DFT results

Task: estimate the GGA-PBEsol result for InAlO3 (R3c).
Answer: bulk modulus B_0 181 GPa

Task: estimate the MACE-MPA-0 (machine-learned potential) result for MoNi9Bi2 (P4/mmm).
Answer: bulk modulus B_0 148 GPa

Q: What does GGA-PBEsol give for Co2PtCu (P4mm)?
A: The bulk modulus B_0 is 225 GPa.

Q: What does GGA-PBEsol give for Mo4V5CrCo2 (C2/m)?
A: The bulk modulus B_0 is 248 GPa.

Q: What does PET-OMat-S (machine-learned potential) give for BaSrCo4O8 (P-31m) (remark: not the ground state)?
A: The bulk modulus B_0 is 79 GPa.

Task: estimate the PET-OMat-S (machine-learned potential) result for Cu3AsS4 (Pc).
Answer: bulk modulus B_0 56 GPa

Task: estimate the PET-OMat-S (machine-learned potential) result for CrPt4Ni3 (I4/mmm).
Answer: bulk modulus B_0 211 GPa

Q: What does PET-OMat-S (machine-learned potential) give for PbGeSi4N8 (I-4)?
A: The bulk modulus B_0 is 203 GPa.

Task: estimate the PET-OMat-S (machine-learned potential) result for CdZn3Se4 (I-42m).
Answer: bulk modulus B_0 52 GPa

Task: estimate the PET-OMat-S (machine-learned potential) result for B19 VPt (Pmma).
Answer: bulk modulus B_0 209 GPa

Q: What does WC give for PbBi2O6 (P-31m)?
A: The bulk modulus B_0 is 78 GPa.

Q: What does GGA-PBEsol give for HgScAu (P63/mmc)?
A: The bulk modulus B_0 is 107 GPa.